Computed values

With r2SCAN+rVV10, we obtain for Zn2P2Se6 [P-31m] a density of 4.84 g/cc, an E<sub>hull</sub> (compound itself excluded from the hull) of -12 meV atom⁻¹ and a crystal binding energy relative to isolated atoms of 3.05 eV atom⁻¹. Calculations on tetragonal Ca<sub>2</sub>PbSnTe<sub>4</sub> [P4/mmm] with hybrid DFT (HSE06) yield a calculated lowest direct bandgap of 0.79 eV. With hybrid DFT (HSE06), we obtain for Ba2PdO2Cl2 [I4/mmm] a calculated band gap of 0.55 eV. Calculations on cubic HfMn [Pm-3m] with DFT (r2SCAN) yield a volume of 17.8 Å^3/atom.